1. α-germanium telluride in R3m: r2SCAN0 bulk modulus 32 GPa [lab value: bulk modulus = 49.9 GPa]